{"formula": "transition state 3 for the F⁻-mediated scission of the Si–Ge bond in SiF3–Ge(GeH3)3 (model cluster for SiGe) in water", "case": "3 further explicit waters, etchant at 1 mol/L, associative path; at this point: Si-Ge breaks", "xc": "ωB97M-V/SMD//B3LYP-D4", "Wiberg bond index of the Si–Ge bond to the leaving group": 0.06, "IAO charge on the central Si atom [e]": 2.06, "q_IAO(leaving Ge) [e]": -0.41}
{"formula": "second TS of hydrolytic Si–Ge bond scission by H2O in aqueous SiF3-Ge(GeH3)3 (a molecular model of SiGe)", "case": "3 further explicit waters, in pure water, associative path; at this point: Si-Ge breaks", "xc": "ωB97M-V/SMD//B3LYP-D4", "Wiberg bond index of the Si–Ge bond to the leaving group": 0.19, "IAO charge on the central Si atom [e]": 2.05, "q_IAO(leaving Ge) [e]": -0.40}